Relaxed structures from a DFT study of the reaction Sn-O-H* + SiMe3(NMe2) → Sn-O-SiMe3* + HNMe2 (next cycle's ligand exchange; following O-H* + SnCl4 → O-SnCl3* + HCl and then O-SnCl3* + H2O → O-SnCl2(OH)* + HCl and then O-SnCl2(OH)* + H2O → O-SnCl(OH)2* + HCl and then O-SnCl(OH)2* + H2O → O-Sn(OH)3* + HCl; the grafted Sn is bonded to one O and one OH of the surface) on α-cristobalite SiO2(101) with 4.9 single silanols per nm²

They can include metastable forms, forms that only their symmetry keeps from distorting, and reference structures, such as a clean host or a free molecule. Many lattices were held, and may come from another functional. Learned potentials proposed many of the starting structures, and made any amorphous part.

A slab (5 C, 33 H, 1 N, 67 O, 33 Si and 1 Sn atoms), relaxed in r2SCAN+rVV10 with the first 40 atoms held:
140
Lattice="12.8567 0 0 -2.0524 12.6918 0 0 0 27.5" pbc="T T F"
H 7.08 2.814 6
H 3.353 5.987 6
H -0.375 9.16 6
H 8.755 12.333 6
H 1.73 0.184 6.474
H 10.859 3.357 6.474
H 7.132 6.53 6.474
H 3.405 9.703 6.474
O 5.86 1.102 7.332
O 2.133 4.275 7.332
O 11.262 7.448 7.332
O 7.535 10.621 7.332
Si 6.589 2.542 7.355
Si 2.862 5.715 7.355
Si -0.866 8.888 7.355
Si 8.264 12.061 7.355
Si 2.254 0.294 7.843
O 9.266 0.518 7.774
Si 11.383 3.467 7.843
O 5.539 3.691 7.774
Si 7.656 6.64 7.843
O 1.812 6.864 7.774
Si 3.929 9.813 7.843
O 10.942 10.037 7.774
O 0 2.816 7.898
O 9.129 5.989 7.898
O 5.402 9.162 7.898
O 1.675 12.335 7.898
Si 5.232 0.017 8.345
O 2.383 1.84 8.29
Si 1.505 3.19 8.345
O 11.512 5.013 8.29
Si 10.634 6.363 8.345
O 7.785 8.186 8.29
Si 6.907 9.536 8.345
O 4.058 11.358 8.29
O 7.806 2.577 8.414
O 4.078 5.75 8.414
O 0.351 8.923 8.414
O 9.48 12.096 8.414
Si 5.377 4.89 8.85
Si 1.652 8.066 8.847
Si 9.107 1.719 8.858
O 10.408 2.677 8.864
O 6.679 5.848 8.865
O 2.954 9.02 8.866
Si 10.779 11.238 8.854
O -0.775 12.192 8.866
O 5.225 0.678 9.815
O 1.534 3.84 9.818
O 10.681 7.005 9.823
O 6.903 10.177 9.829
O 5.18 4.298 10.339
O 1.467 7.469 10.337
O 8.939 1.158 10.365
O 10.568 10.662 10.351
O 0.108 2.141 11.224
O 9.19 5.344 11.202
Si 4.579 0.442 11.274
Si 0.869 3.571 11.255
Si 9.989 6.753 11.25
O 5.463 8.555 11.297
Si 6.259 9.971 11.293
O 1.757 11.705 11.253
O 3.56 1.646 11.634
O -0.184 4.76 11.579
O 8.976 7.963 11.574
O 5.27 11.187 11.657
Si 9.408 1.377 11.904
Si 5.66 4.522 11.868
Si 1.939 7.697 11.867
Si 11.077 10.852 11.879
O 7.134 3.911 12.115
O 3.404 7.075 12.145
O -0.307 10.232 12.075
O 10.885 0.78 12.167
O 5.799 6.097 12.203
O 2.054 9.257 12.24
O 9.531 2.952 12.269
Si 8.673 4.313 12.347
O -1.672 12.413 12.277
O 5.772 0.493 12.359
Si 12.444 1.121 12.382
O 2.013 3.632 12.391
O 11.134 6.745 12.401
Si 4.952 7.459 12.374
O 7.456 9.963 12.386
Si 1.231 10.654 12.381
Si -0.385 5.889 12.717
Si 8.757 9.076 12.734
Si 3.333 2.771 12.789
O 4.616 3.768 12.842
O 0.874 6.901 12.803
O 10.047 10.049 12.847
Si 5.019 12.314 12.811
O 8.356 0.62 12.862
O -0.139 1.826 13.831
O 8.877 5.04 13.803
O 1.43 11.283 13.834
O 5.159 8.04 13.888
H 0.783 1.792 14.137
O 8.427 8.311 14.14
O 2.973 2.132 14.224
H -0.38 4.252 14.24
H 9.778 4.986 14.153
O -0.665 5.174 14.164
H 8.63 7.366 14.167
H 6.071 8.228 14.155
O 4.713 11.669 14.241
H 3.651 1.569 14.697
H 0.948 8.497 14.737
H 3.987 9.15 14.901
H 5.652 1.139 15.181
H 1.66 6.055 15.249
H -0.481 9.461 15.175
Sn 2.917 11.41 15.155
H 3.121 7.064 15.322
H -0.495 7.687 15.405
C 0.121 8.589 15.435
O 4.833 0.717 15.468
O 3.308 9.497 15.502
C 2.443 6.441 15.907
H 3.009 5.578 16.278
N 0.681 8.765 16.803
H 1.277 9.637 16.782
O 1.869 11.195 16.88
H 1.478 12.036 17.136
Si 1.745 7.334 17.364
H -0.853 10.05 17.448
H -0.244 5.862 17.639
H -1.149 8.324 17.781
C -0.396 9.111 17.764
H 3.578 8.844 17.925
C 0.579 6.201 18.276
C 2.994 8.11 18.487
H 1.137 5.307 18.571
H 0.03 9.237 18.76
H 3.674 7.346 18.875
H 0.158 6.637 19.184
H 2.534 8.61 19.344

A slab (5 C, 33 H, 1 N, 67 O, 33 Si and 1 Sn atoms), relaxed in r2SCAN+rVV10 with the first 40 atoms held:
140
Lattice="12.8567 0 0 -2.0524 12.6918 0 0 0 27.5" pbc="T T F"
H 7.08 2.814 6
H 3.353 5.987 6
H -0.375 9.16 6
H 8.755 12.333 6
H 1.73 0.184 6.474
H 10.859 3.357 6.474
H 7.132 6.53 6.474
H 3.405 9.703 6.474
O 5.86 1.102 7.332
O 2.133 4.275 7.332
O 11.262 7.448 7.332
O 7.535 10.621 7.332
Si 6.589 2.542 7.355
Si 2.862 5.715 7.355
Si -0.866 8.888 7.355
Si 8.264 12.061 7.355
Si 2.254 0.294 7.843
O 9.266 0.518 7.774
Si 11.383 3.467 7.843
O 5.539 3.691 7.774
Si 7.656 6.64 7.843
O 1.812 6.864 7.774
Si 3.929 9.813 7.843
O 10.942 10.037 7.774
O 0 2.816 7.898
O 9.129 5.989 7.898
O 5.402 9.162 7.898
O 1.675 12.335 7.898
Si 5.232 0.017 8.345
O 2.383 1.84 8.29
Si 1.505 3.19 8.345
O 11.512 5.013 8.29
Si 10.634 6.363 8.345
O 7.785 8.186 8.29
Si 6.907 9.536 8.345
O 4.058 11.358 8.29
O 7.806 2.577 8.414
O 4.078 5.75 8.414
O 0.351 8.923 8.414
O 9.48 12.096 8.414
Si 1.651 8.066 8.848
Si 9.108 1.718 8.858
O 10.408 2.678 8.866
Si 5.378 4.891 8.853
O 6.679 5.85 8.867
O 2.954 9.021 8.867
Si 10.782 11.238 8.855
O -0.774 12.195 8.866
O 5.212 0.654 9.828
O 1.514 3.856 9.809
O 10.655 7.006 9.824
O 6.921 10.19 9.819
O 5.189 4.306 10.349
O 1.456 7.475 10.338
O 8.939 1.149 10.364
O 10.603 10.661 10.355
O 0.09 2.177 11.238
Si 0.842 3.613 11.248
O 9.169 5.361 11.235
O 5.444 8.56 11.237
Si 4.57 0.463 11.296
Si 9.968 6.771 11.258
Si 6.241 9.977 11.262
O 1.726 11.739 11.344
O 3.574 1.69 11.633
O -0.206 4.803 11.572
O 8.959 7.989 11.582
O 5.24 11.191 11.597
Si 9.407 1.371 11.903
Si 5.656 4.538 11.883
Si 1.919 7.703 11.871
Si 11.073 10.876 11.893
O 3.392 7.085 12.134
O 10.885 0.787 12.179
O 7.123 3.928 12.16
O 5.792 6.119 12.204
O 2.053 9.267 12.233
O -0.32 10.258 12.172
O 9.507 2.945 12.263
Si 4.938 7.476 12.325
O -1.667 12.442 12.264
O 5.774 0.499 12.375
Si 12.441 1.146 12.393
O 2.006 3.692 12.36
Si 8.67 4.317 12.379
O 11.118 6.784 12.399
O 7.404 9.97 12.385
Si 1.23 10.649 12.445
Si -0.411 5.919 12.73
Si 8.725 9.108 12.732
Si 3.305 2.817 12.778
O 0.862 6.917 12.812
O 9.998 10.101 12.831
Si 5.019 12.296 12.773
O 8.36 0.587 12.855
O 4.598 3.802 12.858
O -0.137 1.831 13.845
O 8.902 5.009 13.84
O 5.145 8.119 13.825
O 1.476 11.214 13.93
H 0.794 1.833 14.132
H 6.058 8.323 14.088
O 8.356 8.378 14.144
O 2.888 2.17 14.192
H 9.81 4.969 14.174
O -0.729 5.202 14.159
O 4.724 11.567 14.178
H -0.335 4.335 14.316
H 8.716 7.495 14.298
H 11.404 8.603 14.512
H 3.937 8.989 14.632
H 3.559 1.594 14.666
H 0.301 8.64 14.794
H 3.496 6.26 15.03
H -0.472 10.831 15.02
H 5.545 1.268 15.181
Sn 3.003 11.469 15.161
O 4.735 0.771 15.343
H 1.766 6.562 15.253
C -0.672 8.827 15.257
O 3.248 9.313 15.269
H 9.999 10.336 15.631
C 2.735 6.55 15.76
N -0.721 10.187 15.763
H -0.787 8.122 16.088
C 10.836 10.528 16.32
H 2.698 5.765 16.524
Si 3.098 8.181 16.575
H 10.821 11.584 16.6
H 5.546 7.814 16.764
O 3.094 11.255 17.105
H 0.984 9.336 17.188
H 10.664 9.937 17.226
C 4.747 8.162 17.426
H 2.89 12.11 17.504
C 1.715 8.694 17.692
H 5.001 9.163 17.784
H 1.193 7.802 18.053
H 4.723 7.492 18.292
H 2.098 9.248 18.551

A slab (5 C, 33 H, 1 N, 67 O, 33 Si and 1 Sn atoms), relaxed in r2SCAN+rVV10 with the first 40 atoms held:
140
Lattice="12.8567 0 0 -2.0524 12.6918 0 0 0 27.5" pbc="T T F"
H 7.08 2.814 6
H 3.353 5.987 6
H -0.375 9.16 6
H 8.755 12.333 6
H 1.73 0.184 6.474
H 10.859 3.357 6.474
H 7.132 6.53 6.474
H 3.405 9.703 6.474
O 5.86 1.102 7.332
O 2.133 4.275 7.332
O 11.262 7.448 7.332
O 7.535 10.621 7.332
Si 6.589 2.542 7.355
Si 2.862 5.715 7.355
Si -0.866 8.888 7.355
Si 8.264 12.061 7.355
Si 2.254 0.294 7.843
O 9.266 0.518 7.774
Si 11.383 3.467 7.843
O 5.539 3.691 7.774
Si 7.656 6.64 7.843
O 1.812 6.864 7.774
Si 3.929 9.813 7.843
O 10.942 10.037 7.774
O 0 2.816 7.898
O 9.129 5.989 7.898
O 5.402 9.162 7.898
O 1.675 12.335 7.898
Si 5.232 0.017 8.345
O 2.383 1.84 8.29
Si 1.505 3.19 8.345
O 11.512 5.013 8.29
Si 10.634 6.363 8.345
O 7.785 8.186 8.29
Si 6.907 9.536 8.345
O 4.058 11.358 8.29
O 7.806 2.577 8.414
O 4.078 5.75 8.414
O 0.351 8.923 8.414
O 9.48 12.096 8.414
Si 5.377 4.89 8.85
Si 1.652 8.066 8.848
Si 9.107 1.719 8.858
O 10.408 2.677 8.864
O 6.679 5.848 8.866
O 2.955 9.02 8.867
Si 10.78 11.238 8.857
O -0.775 12.193 8.865
O 5.214 0.669 9.819
O 1.538 3.846 9.813
O 10.675 7.001 9.826
O 6.907 10.185 9.824
O 5.182 4.3 10.341
O 1.465 7.468 10.338
O 8.937 1.159 10.366
O 10.582 10.667 10.357
O 0.109 2.15 11.22
Si 0.866 3.582 11.247
O 9.181 5.351 11.218
Si 4.582 0.452 11.289
Si 9.985 6.757 11.257
O 5.457 8.563 11.276
Si 6.255 9.98 11.284
O 1.758 11.719 11.308
O 3.566 1.662 11.642
O -0.186 4.774 11.56
O 8.98 7.973 11.582
O 5.263 11.193 11.644
Si 9.408 1.376 11.905
Si 5.659 4.531 11.869
Si 1.938 7.703 11.866
Si 11.082 10.861 11.889
O 7.129 3.915 12.127
O 3.404 7.08 12.141
O -0.305 10.242 12.102
O 10.888 0.787 12.163
O 5.8 6.108 12.196
O 2.059 9.26 12.237
O 9.524 2.951 12.273
O -1.667 12.425 12.28
O 5.79 0.516 12.358
Si 12.445 1.131 12.38
O 2.011 3.653 12.382
Si 8.669 4.313 12.36
O 11.131 6.743 12.408
Si 4.953 7.47 12.358
O 7.445 9.97 12.381
Si 1.235 10.65 12.422
Si -0.387 5.888 12.713
Si 8.751 9.091 12.735
Si 3.326 2.791 12.789
O 4.611 3.788 12.846
O 0.872 6.906 12.806
O 10.036 10.067 12.846
Si 5.021 12.312 12.807
O 8.366 0.608 12.866
O -0.14 1.851 13.824
O 8.874 5.028 13.82
O 5.174 8.064 13.868
O 1.445 11.232 13.892
H 0.779 1.805 14.138
H 6.091 8.26 14.118
O 8.393 8.337 14.139
O 2.962 2.166 14.229
H -0.388 4.211 14.188
H 9.77 4.967 14.177
O -0.638 5.146 14.151
H 8.656 7.41 14.208
O 4.706 11.65 14.228
H 2.256 5.823 14.51
H 3.657 1.597 14.687
H 4.023 9.146 14.902
H 5.656 1.201 14.978
H 3.852 6.382 15.041
H 0.744 7.741 15.034
Sn 2.935 11.453 15.192
H 3.34 4.716 15.345
C 2.996 5.756 15.309
O 4.868 0.795 15.357
O 3.401 9.521 15.548
H 0.362 9.232 15.928
C 0.553 8.161 16.021
H 2.518 8.557 16.382
H -0.308 7.665 16.473
H 0.084 5.218 16.666
N 1.756 7.969 16.879
Si 2.328 6.209 16.964
O 2.047 11.373 16.972
H 1.838 12.28 17.222
C 0.851 5.195 17.445
H 1.166 4.152 17.56
H 4.419 6.955 18.059
H 1.246 9.62 18.078
H 4.178 5.216 18.204
C 1.537 8.579 18.219
C 3.668 6.183 18.252
H 0.4 5.505 18.392
H 0.764 8.022 18.753
H 2.468 8.552 18.783
H 3.295 6.31 19.271

A slab (5 C, 33 H, 1 N, 67 O, 33 Si and 1 Sn atoms), relaxed in r2SCAN+rVV10 with the first 40 atoms held:
140
Lattice="12.8567 0 0 -2.0524 12.6918 0 0 0 27.5" pbc="T T F"
H 7.08 2.814 6
H 3.353 5.987 6
H -0.375 9.16 6
H 8.755 12.333 6
H 1.73 0.184 6.474
H 10.859 3.357 6.474
H 7.132 6.53 6.474
H 3.405 9.703 6.474
O 5.86 1.102 7.332
O 2.133 4.275 7.332
O 11.262 7.448 7.332
O 7.535 10.621 7.332
Si 6.589 2.542 7.355
Si 2.862 5.715 7.355
Si -0.866 8.888 7.355
Si 8.264 12.061 7.355
Si 2.254 0.294 7.843
O 9.266 0.518 7.774
Si 11.383 3.467 7.843
O 5.539 3.691 7.774
Si 7.656 6.64 7.843
O 1.812 6.864 7.774
Si 3.929 9.813 7.843
O 10.942 10.037 7.774
O 0 2.816 7.898
O 9.129 5.989 7.898
O 5.402 9.162 7.898
O 1.675 12.335 7.898
Si 5.232 0.017 8.345
O 2.383 1.84 8.29
Si 1.505 3.19 8.345
O 11.512 5.013 8.29
Si 10.634 6.363 8.345
O 7.785 8.186 8.29
Si 6.907 9.536 8.345
O 4.058 11.358 8.29
O 7.806 2.577 8.414
O 4.078 5.75 8.414
O 0.351 8.923 8.414
O 9.48 12.096 8.414
Si 1.652 8.067 8.846
Si 9.107 1.719 8.858
O 10.408 2.678 8.864
Si 5.376 4.89 8.852
O 6.679 5.848 8.865
O 2.955 9.02 8.867
Si 10.781 11.238 8.858
O -0.774 12.194 8.865
O 5.196 0.651 9.828
O 1.539 3.865 9.801
O 10.671 7.004 9.825
O 6.915 10.175 9.828
O 5.178 4.303 10.344
O 1.458 7.477 10.337
O 8.939 1.161 10.366
O 10.598 10.671 10.362
O 0.134 2.145 11.196
Si 0.86 3.591 11.227
O 9.16 5.359 11.207
Si 4.59 0.459 11.314
Si 9.973 6.76 11.251
O 5.441 8.57 11.284
Si 6.254 9.977 11.285
O 1.776 11.723 11.398
O -0.219 4.761 11.531
O 8.975 7.982 11.577
O 5.273 11.204 11.625
O 3.575 1.672 11.663
Si 9.42 1.387 11.9
Si 5.65 4.537 11.875
Si 1.926 7.693 11.867
Si 11.085 10.87 11.9
O 7.118 3.918 12.134
O 3.393 7.069 12.134
O -0.306 10.251 12.144
O 10.904 0.81 12.151
O 5.795 6.116 12.196
O 9.519 2.963 12.265
O 2.04 9.242 12.275
O -1.663 12.435 12.287
O 5.827 0.543 12.352
Si 12.462 1.147 12.371
O 2.008 3.693 12.353
Si 8.659 4.322 12.355
O 11.118 6.738 12.402
Si 4.937 7.471 12.36
O 7.434 9.959 12.394
Si 1.234 10.64 12.49
Si -0.408 5.866 12.694
Si 8.751 9.092 12.74
Si 3.304 2.816 12.79
O 0.859 6.873 12.787
O 10.025 10.081 12.845
Si 5.046 12.317 12.796
O 8.394 0.605 12.867
O 4.598 3.802 12.856
O -0.123 1.89 13.802
O 8.872 5.043 13.81
O 5.133 8.061 13.874
O 1.435 11.174 13.983
H 0.8 1.86 14.115
O -0.662 5.114 14.124
H 6.041 8.284 14.133
O 8.425 8.33 14.147
O 2.889 2.204 14.22
H -0.418 4.176 14.156
H 9.767 4.973 14.169
H 8.645 7.389 14.187
O 4.729 11.638 14.208
H 2.17 5.78 14.535
H 5.532 1.215 14.625
H 3.581 1.613 14.671
H 0.656 7.71 14.843
H 3.973 9.13 14.931
H 3.73 6.418 15.085
O 4.833 0.841 15.173
Sn 2.98 11.515 15.209
C 2.879 5.789 15.365
H 3.248 4.763 15.483
H 0.206 9.257 15.588
O 3.385 9.543 15.587
C 0.393 8.198 15.779
H -0.498 7.731 16.202
H 2.339 8.639 16.27
H -0.083 5.295 16.652
N 1.53 8.074 16.732
Si 2.135 6.334 16.96
O 2.41 11.589 17.109
C 0.657 5.33 17.456
H 0.978 4.3 17.645
H 2.87 10.874 17.562
H 0.877 9.771 17.806
C 1.189 8.746 18.013
H 4.148 7.243 18.066
H 3.979 5.509 18.33
C 3.425 6.452 18.292
H 0.173 5.692 18.367
H 0.382 8.203 18.51
H 2.065 8.763 18.662
H 3.011 6.632 19.287

A slab (5 C, 33 H, 1 N, 67 O, 33 Si and 1 Sn atoms), relaxed in r2SCAN+rVV10 with the first 40 atoms held:
140
Lattice="12.8567 0 0 -2.0524 12.6918 0 0 0 27.5" pbc="T T F"
H 7.08 2.814 6
H 3.353 5.987 6
H -0.375 9.16 6
H 8.755 12.333 6
H 1.73 0.184 6.474
H 10.859 3.357 6.474
H 7.132 6.53 6.474
H 3.405 9.703 6.474
O 5.86 1.102 7.332
O 2.133 4.275 7.332
O 11.262 7.448 7.332
O 7.535 10.621 7.332
Si 6.589 2.542 7.355
Si 2.862 5.715 7.355
Si -0.866 8.888 7.355
Si 8.264 12.061 7.355
Si 2.254 0.294 7.843
O 9.266 0.518 7.774
Si 11.383 3.467 7.843
O 5.539 3.691 7.774
Si 7.656 6.64 7.843
O 1.812 6.864 7.774
Si 3.929 9.813 7.843
O 10.942 10.037 7.774
O 0 2.816 7.898
O 9.129 5.989 7.898
O 5.402 9.162 7.898
O 1.675 12.335 7.898
Si 5.232 0.017 8.345
O 2.383 1.84 8.29
Si 1.505 3.19 8.345
O 11.512 5.013 8.29
Si 10.634 6.363 8.345
O 7.785 8.186 8.29
Si 6.907 9.536 8.345
O 4.058 11.358 8.29
O 7.806 2.577 8.414
O 4.078 5.75 8.414
O 0.351 8.923 8.414
O 9.48 12.096 8.414
Si 9.109 1.721 8.849
Si 1.649 8.065 8.848
O 10.409 2.677 8.867
Si 5.376 4.892 8.854
O 6.68 5.847 8.866
O 2.954 9.019 8.869
Si 10.78 11.239 8.851
O -0.772 12.192 8.867
O 5.242 0.652 9.831
O 1.559 3.843 9.816
O 10.651 6.999 9.83
O 6.922 10.157 9.838
O 8.943 1.135 10.348
O 5.175 4.314 10.349
O 1.428 7.471 10.333
O 10.572 10.667 10.345
O 0.151 2.121 11.194
Si 4.608 0.399 11.292
Si 0.9 3.557 11.253
O 9.209 5.348 11.269
Si 10.009 6.756 11.29
O 5.498 8.493 11.3
Si 6.306 9.892 11.302
O 1.835 11.644 11.293
O -0.158 4.729 11.589
O 3.584 1.583 11.673
O 9.011 7.969 11.655
O 5.29 11.105 11.671
Si 9.472 1.368 11.863
Si 5.684 4.501 11.876
Si 1.951 7.634 11.853
Si -1.735 10.85 11.859
O 3.423 6.995 12.018
O -0.27 10.194 12.003
O 10.937 0.745 12.106
O 7.153 3.857 12.065
O 9.567 2.93 12.237
Si 12.493 1.099 12.349
O 5.817 6.06 12.277
O 2.097 9.189 12.271
O -1.589 12.411 12.253
O 5.819 0.457 12.378
O 2.048 3.587 12.389
Si 8.679 4.278 12.369
O 11.188 6.733 12.399
Si 4.942 7.415 12.388
O 7.476 9.93 12.414
Si 1.257 10.572 12.376
Si -0.358 5.851 12.742
Si 5.095 12.31 12.717
O 8.429 0.581 12.829
Si 3.364 2.737 12.802
O 4.654 3.715 12.845
O 0.921 6.84 12.818
Si 8.821 9.103 12.805
O 10.089 10.101 12.847
O -0.142 1.814 13.801
O 1.397 11.193 13.847
O 8.781 4.896 13.865
O 5.144 7.988 13.883
H 0.762 1.77 14.15
O 3.008 2.105 14.245
H -0.47 4.162 14.196
O -0.644 5.113 14.167
H 9.657 5.13 14.194
O 4.762 11.7 14.222
O 8.675 8.468 14.285
H 4.525 8.611 14.335
H 7.9 7.918 14.441
H 5.218 10.897 14.514
H 3.263 6.145 14.621
H 3.665 1.543 14.716
H 1.939 5.035 14.955
H 1.024 8.329 15.08
H 5.722 0.846 15.303
C 2.747 5.606 15.421
Sn 2.615 11.26 15.374
O 3.747 9.662 15.453
O 4.848 0.54 15.572
H -0.191 7.261 15.776
H 3.45 4.889 15.854
C 0.7 7.852 16.011
H 3.494 8.969 16.195
H 4.955 6.799 16.372
Si 2.029 6.749 16.7
H 0.411 8.642 16.708
O 1.521 10.997 16.987
C 4.687 7.241 17.332
N 3.341 7.82 17.27
H 1.205 11.846 17.315
H 5.413 8.03 17.557
H 0.628 5.035 17.783
C 1.374 5.753 18.139
H 4.774 6.473 18.116
C 3.036 8.536 18.514
H 2.038 8.973 18.465
H 2.168 5.183 18.632
H 3.748 9.357 18.654
H 0.891 6.381 18.893
H 3.101 7.874 19.39

A slab (18 H, 67 O, 32 Si and 1 Sn atoms), relaxed in r2SCAN+rVV10 with the first 40 atoms held:
118
Lattice="12.8567 0 0 -2.0524 12.6918 0 0 0 27.5" pbc="T T F"
H 7.08 2.814 6
H 3.353 5.987 6
H -0.375 9.16 6
H 8.755 12.333 6
H 1.73 0.184 6.474
H 10.859 3.357 6.474
H 7.132 6.53 6.474
H 3.405 9.703 6.474
O 5.86 1.102 7.332
O 2.133 4.275 7.332
O 11.262 7.448 7.332
O 7.535 10.621 7.332
Si 6.589 2.542 7.355
Si 2.862 5.715 7.355
Si -0.866 8.888 7.355
Si 8.264 12.061 7.355
Si 2.254 0.294 7.843
O 9.266 0.518 7.774
Si 11.383 3.467 7.843
O 5.539 3.691 7.774
Si 7.656 6.64 7.843
O 1.812 6.864 7.774
Si 3.929 9.813 7.843
O 10.942 10.037 7.774
O 0 2.816 7.898
O 9.129 5.989 7.898
O 5.402 9.162 7.898
O 1.675 12.335 7.898
Si 5.232 0.017 8.345
O 2.383 1.84 8.29
Si 1.505 3.19 8.345
O 11.512 5.013 8.29
Si 10.634 6.363 8.345
O 7.785 8.186 8.29
Si 6.907 9.536 8.345
O 4.058 11.358 8.29
O 7.806 2.577 8.414
O 4.078 5.75 8.414
O 0.351 8.923 8.414
O 9.48 12.096 8.414
Si 9.108 1.719 8.856
O 10.407 2.678 8.865
Si 5.378 4.89 8.85
O 6.678 5.851 8.866
Si 1.652 8.065 8.852
O 2.955 9.021 8.866
Si 10.78 11.238 8.856
O -0.774 12.193 8.866
O 5.22 0.662 9.825
O 1.521 3.855 9.809
O 10.66 7.014 9.82
O 6.91 10.188 9.821
O 5.193 4.293 10.341
O 1.476 7.473 10.347
O 8.939 1.151 10.361
O 10.581 10.661 10.353
O 0.079 2.195 11.24
Si 0.844 3.624 11.249
O 9.163 5.385 11.229
Si 4.559 0.47 11.284
Si 9.97 6.79 11.254
O 5.432 8.587 11.278
Si 6.242 9.996 11.272
O 1.711 11.751 11.311
O 3.567 1.699 11.622
O -0.187 4.83 11.563
O 8.963 8.011 11.571
O 5.25 11.22 11.606
Si 9.411 1.394 11.895
Si 5.662 4.537 11.871
Si 1.921 7.72 11.886
Si 11.063 10.88 11.887
O -0.33 10.254 12.129
O 10.88 0.794 12.178
O 9.524 2.969 12.238
O 7.13 3.935 12.156
O 5.794 6.122 12.17
O 3.393 7.111 12.184
O 2.051 9.292 12.213
O -1.671 12.449 12.243
Si 4.948 7.476 12.348
O 5.75 0.498 12.383
Si 12.439 1.151 12.388
O 2.006 3.692 12.366
Si 8.676 4.334 12.37
O 11.119 6.8 12.396
O 7.415 9.996 12.384
Si 1.208 10.663 12.413
Si -0.408 5.936 12.728
Si 8.728 9.121 12.73
Si 3.311 2.822 12.774
O 4.604 3.807 12.849
O 0.857 6.943 12.827
O 10.004 10.105 12.845
Si 5.023 12.332 12.771
O 8.348 0.638 12.852
O -0.14 1.829 13.843
O 8.911 5.018 13.834
O 5.217 8.064 13.865
O 1.439 11.254 13.89
H 0.784 1.809 14.145
O -0.748 5.194 14.14
H 6.146 8.229 14.102
O 8.333 8.37 14.127
O 2.914 2.175 14.194
H 9.823 4.982 14.16
O 4.741 11.624 14.194
H -0.355 4.326 14.291
H 8.708 7.493 14.279
H 4.078 8.895 14.649
H 3.583 1.621 14.683
O 3.284 9.318 15.084
Sn 2.976 11.502 15.084
H 5.582 1.268 15.282
O 4.765 0.776 15.429
H 3.253 9.047 16.011
O 2.735 10.983 16.962
H 2.537 11.76 17.497

A slab (18 H, 67 O, 32 Si and 1 Sn atoms), relaxed in r2SCAN+rVV10 with the first 40 atoms held:
118
Lattice="12.8567 0 0 -2.0524 12.6918 0 0 0 27.5" pbc="T T F"
H 7.08 2.814 6
H 3.353 5.987 6
H -0.375 9.16 6
H 8.755 12.333 6
H 1.73 0.184 6.474
H 10.859 3.357 6.474
H 7.132 6.53 6.474
H 3.405 9.703 6.474
O 5.86 1.102 7.332
O 2.133 4.275 7.332
O 11.262 7.448 7.332
O 7.535 10.621 7.332
Si 6.589 2.542 7.355
Si 2.862 5.715 7.355
Si -0.866 8.888 7.355
Si 8.264 12.061 7.355
Si 2.254 0.294 7.843
O 9.266 0.518 7.774
Si 11.383 3.467 7.843
O 5.539 3.691 7.774
Si 7.656 6.64 7.843
O 1.812 6.864 7.774
Si 3.929 9.813 7.843
O 10.942 10.037 7.774
O 0 2.816 7.898
O 9.129 5.989 7.898
O 5.402 9.162 7.898
O 1.675 12.335 7.898
Si 5.232 0.017 8.345
O 2.383 1.84 8.29
Si 1.505 3.19 8.345
O 11.512 5.013 8.29
Si 10.634 6.363 8.345
O 7.785 8.186 8.29
Si 6.907 9.536 8.345
O 4.058 11.358 8.29
O 7.806 2.577 8.414
O 4.078 5.75 8.414
O 0.351 8.923 8.414
O 9.48 12.096 8.414
Si 9.109 1.721 8.849
O 10.409 2.677 8.867
Si 5.377 4.892 8.853
O 6.68 5.848 8.866
Si 1.649 8.064 8.85
O 2.954 9.02 8.868
Si 10.781 11.238 8.85
O -0.773 12.194 8.866
O 5.245 0.658 9.83
O 1.543 3.842 9.817
O 10.641 7.005 9.827
O 6.925 10.16 9.836
O 8.943 1.131 10.348
O 5.181 4.308 10.346
O 1.436 7.475 10.338
O 10.582 10.658 10.342
O 0.118 2.155 11.22
Si 4.587 0.409 11.279
Si 0.883 3.582 11.26
O 9.212 5.358 11.279
Si 10.001 6.773 11.289
O 5.494 8.493 11.29
Si 6.301 9.892 11.294
O 1.802 11.661 11.264
O -0.15 4.774 11.6
O 8.994 7.984 11.649
O 5.277 11.107 11.648
O 3.575 1.6 11.661
Si 9.465 1.367 11.865
Si 5.689 4.504 11.873
Si 1.952 7.653 11.861
Si -1.741 10.858 11.859
O 3.42 7.01 12.043
O -0.276 10.205 12.034
O 10.925 0.741 12.126
O 7.157 3.864 12.075
O 9.561 2.929 12.232
O -1.592 12.425 12.226
O 5.819 6.066 12.259
O 2.106 9.216 12.25
O 5.788 0.441 12.383
Si 12.482 1.107 12.361
O 2.042 3.607 12.385
Si 8.685 4.284 12.377
O 11.185 6.777 12.389
Si 4.946 7.418 12.387
O 7.46 9.943 12.416
Si 1.257 10.589 12.363
Si 5.078 12.31 12.69
O 8.406 0.582 12.824
Si 3.356 2.755 12.792
O 4.654 3.721 12.84
Si -0.367 5.896 12.752
O 0.915 6.883 12.835
Si 8.809 9.115 12.803
O 10.072 10.119 12.841
O -0.141 1.781 13.826
O 1.439 11.232 13.823
O 8.801 4.891 13.874
O 5.183 8.01 13.871
H 0.768 1.744 14.165
O 2.997 2.122 14.234
H 9.683 5.1 14.207
O -0.7 5.179 14.173
O 4.747 11.661 14.197
H -0.373 4.282 14.304
O 8.667 8.487 14.283
H 4.524 8.543 14.361
H 7.896 7.936 14.453
H 5.282 10.905 14.481
H 3.672 1.594 14.717
H 5.753 0.964 15.278
Sn 2.677 11.348 15.32
O 4.891 0.621 15.538
O 3.715 9.654 15.463
H 3.4 9.182 16.245
O 1.698 10.963 16.972
H 1.338 11.757 17.383
